Computed values

| crystal | symmetry | system | method | result |
|---|---|---|---|---|
| Ni2USi2 | #69 | substitutional Ge impurity at the Si site (Ge_Si), 1 out of 12 | GGA-PBEsol | a-axis lattice constant 5.527 Å; lattice constant b 5.527 Å; c 9.441 Å; average distance from the impurity site to the 5 nearest atoms 2.362 Å; relative change in mean atomic volume 0.602 % |
| (11-20) ordered MgSe0.5Te0.5 surface | #160 | film thickness 6.6 Å | LDA | electron affinity (EA) 3.63 eV |
| La2Pd6Sn | P-3m1 | - | optB86b-vdW | density of states within about 0.2 eV of the Fermi energy 0.573 states/eV per atom |
| Sn2BaO3 | #52 | neutral Sn interstitial (Sn_i), relative to the pure elements, supercell of 24 atoms | r²SCAN+D3(BJ) | formation energy E_f 3.04 eV |
| SnRh2Cr | #139 | neutral vacancy on the Cr sublattice (V_Cr), 32 atoms per supercell | r²SCAN | spin polarization ratio near the Fermi energy 9.61 %; cell spin magnetic moment 2.946 Bohr magnetons; highest spin magnetic moment among all atomic sites 3.176 Bohr magnetons |
| Hf5Te8 | C2/m | I substituting for Te (site 1 of 3), 1 in 16 | r²SCAN | a-axis lattice constant 13.32 Å; lattice constant b 8.103 Å; c 9.615 Å; average distance from the impurity site to the 4 nearest atoms 3.102 Å; relative change in mean atomic volume 0.135 % |
| La3IrPd2Sn3 | P-62m | (10-10) surface, 6.5 Å film | r²SCAN | density of states within about 0.2 eV of the Fermi energy 0.501 states/eV per atom |
| (001) Pd5V4 surface | #139 | film thickness 7.4 Å | GGA-PBEsol | density of states within about 0.2 eV of the Fermi energy 1.102 states/eV per atom |